Simulation summary

| Crystal | Method | Remark | Result |
|---|---|---|---|
| amorphous Zr$_{0.54}$Ti$_{0.21}$Fe$_{0.18}$Ni$_{0.07}$ | r2SCAN meta-GGA | a learned potential made the glass | harmonic heat capacity (500 K) 0.334 J/(g K); harmonic heat capacity (600 K) 0.335 J/(g K) |
| amorphous Ge$_{0.28}$Se$_{0.16}$S$_{0.56}$ | r2SCAN+rVV10 | a learned potential made the glass | harmonic heat capacity (500 K) 0.469 J/(g K); harmonic heat capacity (600 K) 0.475 J/(g K) |
| amorphous Ti79Al21 oxide | r2SCAN+rVV10 | a learned potential made the glass | harmonic heat capacity (500 K) 0.849 J/(g K); harmonic heat capacity (600 K) 0.884 J/(g K) |
| amorphous Si$_{0.55}$Al$_{0.45}$O$_{1.775}$ | r2SCAN+rVV10 | a learned potential made the glass | harmonic heat capacity (500 K) 0.989 J/(g K); harmonic heat capacity (600 K) 1.05 J/(g K) |
| amorphous Si$_{0.51}$Sr$_{0.34}$Al$_{0.15}$O$_{1.585}$ | r2SCAN+rVV10 | a learned potential made the glass | harmonic heat capacity (100 K) 0.250 J/(g K); harmonic heat capacity (150 K) 0.363 J/(g K); harmonic heat capacity (200 K) 0.453 J/(g K); harmonic heat capacity (250 K) 0.526 J/(g K); harmonic heat capacity (300 K) 0.585 J/(g K); harmonic heat capacity (400 K) 0.671 J/(g K) |
| amorphous Fe$_{0.73}$Co$_{0.16}$B$_{0.11}$ | r2SCAN meta-GGA | a learned potential made the glass | harmonic heat capacity (100 K) 0.235 J/(g K); harmonic heat capacity (150 K) 0.328 J/(g K); harmonic heat capacity (200 K) 0.381 J/(g K); harmonic heat capacity (250 K) 0.412 J/(g K); harmonic heat capacity (300 K) 0.431 J/(g K); harmonic heat capacity (400 K) 0.454 J/(g K) |
| amorphous Co$_{0.45}$Fe$_{0.29}$B$_{0.09}$P$_{0.17}$ | r2SCAN meta-GGA | a learned potential made the glass | harmonic heat capacity (100 K) 0.235 J/(g K); harmonic heat capacity (150 K) 0.332 J/(g K); harmonic heat capacity (200 K) 0.389 J/(g K); harmonic heat capacity (250 K) 0.424 J/(g K); harmonic heat capacity (300 K) 0.447 J/(g K); harmonic heat capacity (400 K) 0.472 J/(g K) |
| amorphous Sn$_{0.48}$Ge$_{0.2}$In$_{0.16}$Zn$_{0.16}$O$_{1.76}$ | r2SCAN+rVV10 | a learned potential made the glass | harmonic heat capacity (100 K) 0.170 J/(g K); harmonic heat capacity (150 K) 0.253 J/(g K); harmonic heat capacity (200 K) 0.318 J/(g K); harmonic heat capacity (250 K) 0.366 J/(g K); harmonic heat capacity (300 K) 0.402 J/(g K); harmonic heat capacity (400 K) 0.449 J/(g K) |